Q: What does r2SCAN+rVV10 on r2SCAN geometries give for brittle cleavage along a (100) sheet of Sn solutes occupying Mo lattice sites in cubic Mo (molybdenum) (Im-3m) (Γ_Sn = 2.52 nm⁻² (1 per 4 primitive 2D cells), cell charge q = 0, cleaved between atomic planes spaced by 1.58 Å) (remark: the same calculation in r2SCAN missed its lab check; r2SCAN probably overstates the clean faces' magnetism)?
A: The change in relaxed cleavage energy per tin atom (energy of segregation from the crystal to the cleaved surface, negative means embrittlement) is -2.94 eV and the change in relaxed work of separation ΔW_sep/W_sep,0 relative to the pure crystal is -15.8 %.

Q: What does LAK on r2SCAN geometries give for an O atom (bonded to 1 In and 2 Ga; 1.69 Å from the defect) at interstitial H (charge +1; as a hydroxyl; nearest metals Ga at 2.5 Å, In at 2.6 Å, Ga at 2.6 Å, In at 2.7 Å and In at 2.8 Å) in amorphous indium gallium zinc oxide with an atomic ratio of In:Ga:Zn = 3:2:1 (remark: such values missed their lab check; a learned potential made the glass)?
A: The C_Q(¹⁷O) is 3.71 MHz.

Q: What does r2SCAN give for an O atom (bonded to 1 In and 3 Zn at 1.95 to 2.18 Å) in indium zinc oxide (amorphous, 1 In per 2 Zn) (sample 6, generated by quenching, no defect introduced) (remark: such values missed their lab check; a learned potential made the glass)?
A: The C_Q(¹⁷O) is -1.49 MHz and the asymmetry η_Q of the quadrupole coupling tensor is 0.25.

Task: estimate the r2SCAN on r2SCAN+rVV10 geometries result for an N atom (bonded to 2 C and Si, and to In of the surface) of intact adsorbed SiMe3(NMe2) on clean (110)-oriented InP surface (at a coverage of 0.68/nm²).
Answer: Bader effective charge of nitrogen in the ground state -1.47 e, Bader atomic charge q(N) in the core-hole final state, hole charge counted -1.31 e and extra electrons in the adsorbate's Bader volumes with the core hole relative to the ground state (overestimate of charge transfer) 0.22

Task: estimate the HISS result for O vacancy with added N near the amorphous HfO2/amorphous InGaZn4O7 interface (d_int = 1.8 Å (in a-InGaZn4O7, from interface #1)) (remark: one site in one model; a lower structure may be missing; the defect moves or rebonds away from this site; includes a wider rearrangement of the stack; not checked against measurements).
Answer: binding energy of N relative to a free N atom (positive if bound), Fermi level at the VBM of amorphous InGaZn4O7 8.41 eV and energy released on binding a free N atom, with the Fermi level at mid-gap of amorphous InGaZn4O7 3.48 eV

Q: What does rev-vdW-DF2//r2SCAN+rVV10 give for the ligand transfer F* + HBr → Br* + HF, which hands Br to a top Al atom (originally bonded to 4 F and 2 O) on amorphous AlOF (1.39 nm² cell) (remark: not checked against measurements; one site of one small amorphous model; the starting site has a lower form)?
A: The binding energy of the reactant on the surface before reaction (negative if bound) is -0.45 eV, the energy change of reaction, separated reactants to products after desorption is 0.36 eV, the energy of reaction from the isolated reactants to the adsorbed products, without desorption is 0.26 eV and the product desorption energy is 0.09 eV.

Task: estimate the DLPNO-CCSD(T)/CBS//B3LYP-D4 plus ωB97M-V/SMD solvation result for the wet-etch step in which aqueous HF2⁻ breaks the Si-O bond of the SiO2 cluster model SiF3-OSiH3 (2 added explicit waters, c(etchant) = 1 mol/L, along the associative path) (remark: this method missed its lab check; no saddle was found, so a constrained structure stands in for it).
Answer: Gibbs energy of activation Δ‡G for TS1 measured from the isolated reactants (formation of the Si-F bond, 25 °C) 29.2 kJ/mol

Q: What does r2SCAN give for an O atom (bonded to 2 Ga and 1 Zn; 3.47 Å from the defect) at interstitial H (charge +1; as a hydroxyl; nearest metals Ga at 2.4 Å, Zn at 2.4 Å, Ga at 2.6 Å, Ga at 3.1 Å and Ga at 3.3 Å) in gallium zinc oxide (amorphous, 2 Ga per 1 Zn) (remark: not checked against measurements; a learned potential made the glass; without the cell's charged background, about 0.2 eV higher per unit of positive charge; with the core hole its sign may differ)?
A: The initial-state O 1s core-level binding energy shift relative to the O average in the defect-free film is -0.11 eV and the change in the atom's initial-state O 1s binding energy on introducing the defect is 0.09 eV.

Q: What does r2SCAN ΔSCF give for Hf on Si's site next to Si on N's site in beta-Si3N4 (P63/m) (charge +3, on the N site with 3 Si at 1.73 to 1.74 Å, atom: Hf with 6 N at 2.48 to 2.64 Å and 4 Si at 2.56 to 2.95 Å, part of the defect) (remark: such values missed their lab check, which had only other elements; the frozen core may make Hf's shifts 10 to 20% too large)?
A: The Hf 4f core-level shift with respect to Hf_Si in the 0 charge state is 2.26 eV, the Hf 4f initial-state CLS vs. Hf_Si (q = 0) is 2.89 eV and the final-state contribution to the Hf 4f core-level shift relative to Hf on the Si site in charge state 0 is -0.63 eV.

Task: estimate the r2SCAN ΔSCF on r2SCAN+rVV10 geometries result for a Cl atom (bonded to 3 Pt of the surface) of the adsorbed product of the step AlCl3 → AlCl2* + Cl* on clean Pt(111) (at a coverage of 0.94/nm²) (remark: its lab check passed, but had no case like this; the program warned about the relaxation's electronic state; the product may have lower forms).
Answer: Cl 2p3/2 core-level binding energy (CLBE, Fermi-level reference, aligned to one measured peak) 198.44 eV

Task: estimate the r2SCAN ΔSCF result for the metal atom (of those within 4 Å) whose 1s level changes most at an O vacancy (charge +2) in amorphous InGaZnO4 (remark: not checked against measurements; a learned potential made the glass; without the cell's charged background, about 0.2 eV higher per unit of positive charge; some sites include a lasting rearrangement of the glass).
Answer: mean In 3d core-level binding-energy shift over 24 In sites (relative to the In mean in the defect-free film) 0.41 eV, lower end of the range of In 3d binding-energy shifts ΔE_b at 24 In sites (zero at the In mean of the film without defects) -0.17 eV and XPS binding-energy shift of In 3d from the indium average in the defect-free film (highest value among 24 sites where the probed atom is In) 0.84 eV

Q: What does DD-PBE0 on HSE06 geometries give for Al on C's site next to Mg on C's site in C (Fd-3m) (charge +1, spin 1, about C3v symmetry, nucleus: C with 4 C at 1.49 to 1.55 Å, 1.49 Å from the atom with the most spin, mean of 3 alike)?
A: The ¹³C isotropic hyperfine parameter a_iso is -7.42 MHz, the b(¹³C) (where A∥ = a + 2b) is 0.80 MHz and the Voronoi spin population of the atom is -0.001 electrons.